Q: What does HSE06-D3(BJ)//r2SCAN+rVV10 give for MoF6 adsorbed on adsorbate-free amorphous HfO₂ (1.19 nm² cell) (remark: not checked against measurements; a lower, reacted state exists; includes a rearrangement of the surface; one patch of a glass that a learned potential made)?
A: The E_ads of the molecule (negative = bound) is -3.00 eV.

Task: estimate the transition-state theory on r2SCAN+rVV10 result for the reaction SiH2(NEt2)2 → SiH(NEt2)2* + H* (SiH2(NEt2)2 = bis(diethylamino)silane) at a full inhibitor layer of butanethiol (bound by BuSH → C4H9S* + ½ H2; 6.1 per nm²) on pristine W(110) (1.48 nm² cell, gas at 10 Pa) (remark: not checked against measurements; from a constrained structure, not a true saddle; the inhibitors move aside, over an unknown barrier; with estimated vibrations).
Answer: log10 of the first-order pre-exponential factor for reaction of the adsorbed species in s⁻¹ at 250 °C 11.5 and base-10 logarithm of the unimolecular rate constant from the adsorbed state in s⁻¹ at 250 °C -69.8

Q: What does transition-state theory on rev-vdW-DF2//r2SCAN+rVV10 give for the reaction [C4H9S]* + HfCl4 → Cl* + [C4H9S]HfCl3 at a full inhibitor layer of butanethiol (bound by BuSH + NH2* → C4H9S* + NH3; 3.4 per nm²) on (NH₂ + H)/Si(100)-(2×1) (1 NH₂ and 1 H per dimer, all NH₂ on the same side of the row) (1.18 nm² cell, gas at 10 Pa) (remark: not checked against measurements; an unconfirmed saddle; with estimated vibrations)?
A: The k_B T² d ln k/dT for the reaction from the adsorbed state at 250 °C is 1.34 eV, the base-10 logarithm of the unimolecular rate constant from the adsorbed state in s⁻¹ at 250 °C is 0.2, the log k_b (base 10, backward reaction, s⁻¹) at 250 °C is 7.4 and the log10 of the reaction probability per surface collision at 250 °C is -10.0.

Q: What does transition-state theory on r2SCAN+rVV10 give for MoO2Cl2 adsorbed on a full inhibitor layer of butylphosphonic acid (bound by BuPO3H2 → PC4H10O3* + H*; 3.8 per nm²), less one molecule per cell, on bare C54-TiSi2(001) (1.57 nm² cell, gas at 10 Pa) (remark: not checked against measurements; the slab has a lower form; with estimated vibrations)?
A: The log10 θ_eq of the intact molecule at 400 °C, neglecting reactions is -3.0.

Q: What does r2SCAN+rVV10 give for the reaction N-H* + MoCl5 → N-MoCl4* + HCl at a full inhibitor layer of phenol (bound by phenol → C6H5O* + H*; 1.7 per nm²), less one molecule per cell, on non-crystalline Si₃N₄ with 4.3 surface NH₂ and 4.3 surface NH per square nanometer (1.16 nm² cell) (remark: one patch of a glass that a learned potential made; the slab has a lower form)?
A: The Mo–N distance of the forming or breaking bond in the activated complex is 2.19 Å, the N–H distance of the forming or breaking bond in the activated complex is 1.05 Å, the Mo–Cl distance of the forming or breaking bond in the activated complex is 3.14 Å and the H–Cl distance of the forming or breaking bond in the activated complex is 1.99 Å.

Task: estimate the transition-state theory on r2SCAN+rVV10 result for the reaction C5H14NSi* → CH2* + C4H12NSi* at a full inhibitor layer of (dimethylamino)trimethylsilane (bound by SiMe3(NMe2) → SiC5H14N* + ½ H2; 1.8 per nm²) on bare Pt(111) (1.67 nm² cell) (remark: this method missed its lab check on layers' densities and losses; with estimated vibrations).
Answer: Arrhenius activation energy of the forward reaction at 250 °C 0.70 eV, log10 of the forward pre-exponential factor (in s⁻¹) at 250 °C 12.9, log10 of the forward rate constant in s⁻¹ at 250 °C 6.2 and log10 of the site-normalized forward reaction rate in s⁻¹ at 250 °C, treating the reaction as irreversible 6.2

Q: What does transition-state theory on optB88-vdW//r2SCAN+rVV10 give for hydridodimethylaluminium adsorbed on a full inhibitor layer of (dimethylamino)trimethylsilane (bound by SiMe3(NMe2) + H* → SiC3H9* + C2H7N; 2.8 per nm²) on a-SiO₂ with a surface OH coverage of 4.1 per nm² (1.45 nm² cell) (remark: not checked against measurements; one patch of a glass that a learned potential made; the slab has a lower form; with estimated vibrations)?
A: The Arrhenius activation energy E_a,des for desorption of the intact molecule, T = 250 °C is 0.75 eV, the log10 of the rate constant for non-dissociative desorption in s⁻¹ at 150 °C is 10.6 and the log10 of the rate constant for non-dissociative desorption in s⁻¹ at 250 °C is 12.4.

Task: estimate the optB88-vdW//r2SCAN+rVV10 result for RuO4 adsorbed on a full inhibitor layer of butyltrihydroxysilane (bound by Si(nBu)(OH)3 → SiC4H11O3* + ½ H2; 5.1 per nm²), less one molecule per cell, on pristine Ru(0001) (1.57 nm² cell) (remark: not checked against measurements; the adsorbed precursor is ionized, so this holds only at about one per cell; the reference layer relaxed to a lower form).
Answer: E_ads of the molecule (negative = bound) -1.21 eV